DFT results

- AsISr2 in #166, (11-20)-oriented surface, 18.2 Å film: r2SCAN meta-GGA electron affinity 2.03 eV
- Mo4TaW2 in #107, neutral Ta on the W site (8-fold site), 35-atom cell: rev-vdW-DF2 density of states within about 0.4 eV of the Fermi level 0.471 states/eV per atom
- Rh3Ru5 in #10: DFT (PBEsol) volume 13.4 Å³/atom
- CaCdMg2Se4 in #139: r2SCAN meta-GGA formation energy -1.43 eV/atom
- PtS2Se2Sn in #12, ultrathin sheet, 1 layer: r2SCAN+D3(BJ) (remark: doubtful) ionization energy 5.87 eV
- Mg14NiSn in #38: AM05 density of states within about 0.4 eV of the Fermi level 0.407 states/eV per atom
- As2CuY in #12: DFT (PBEsol) density of states within about 0.4 eV of the Fermi level 0.209 states/eV per atom
- Co4NiPd in #38, (110)-oriented surface, 6.4 Å film: DFT (PBEsol) mean distance to the nearest neighbour 2.358 Å, distance between the film's outermost nuclei 5.458 Å, shortest distance between two atoms 2.279 Å
- Ag2S6SbV3 in #157: optB88-vdW+U density of states within about 0.4 eV of the Fermi level 0.552 states/eV per atom
- CrIr in #123: PBEsol+SOC computed band gap 0.00 eV
- Ag2CaGa in #166, (11-20)-oriented surface, 11.3 Å film: DFT-LDA work function 3.83 eV
- Pd5Zn6 in #12, Pt substitutional on Pd (site 3 of 3), 1 in 15: HSE06 hybrid DFT substitution energy -0.06 eV